Ni2B (space group #140) / DFT-r2SCAN / modulus of elasticity in shear 113.7 GPa / E-modulus 300 GPa
rock-salt GeSe (space group Fm-3m) / DFT-PBEsol / modulus of elasticity in shear 50 GPa / E-modulus 120 GPa
TlFeI3 (space group #62) / r2SCAN+U+rVV10 / modulus of elasticity in shear 12 GPa / E-modulus 31 GPa
MgZnMo2N4 (space group #6) / DFT-r2SCAN / modulus of elasticity in shear 156 GPa / E-modulus 392 GPa
Y4Co5Ru (space group #5) / DFT-r2SCAN / modulus of elasticity in shear 23 GPa / E-modulus 64 GPa
YPdAs (space group #62) / DFT-r2SCAN / modulus of elasticity in shear 55 GPa / E-modulus 143 GPa
FeVO4 (space group Pc) / r2SCAN+U / modulus of elasticity in shear 61 GPa / E-modulus 157 GPa
Mn7Se8 (space group #115) / DFT-r2SCAN / modulus of elasticity in shear 8 GPa / E-modulus 21 GPa